r2SCAN meta-GGA predicts that Al₁₄Cu₃Se₂₄ (Cm) has an atomic volume of 21.2 Å³ per atom. r2SCAN meta-GGA gives the 151Eu Mössbauer spectrum of EuPtIn4 (Cmcm) an isomer shift at Eu nuclei (EuF₃ standard) of -10.4 mm/s, an e²qQ for Eu of 12.72 mm/s, a Vzz at the Eu nucleus of 10.1 ×10²¹ V/m² and an electric field gradient asymmetry η at the europium nucleus of 0.02.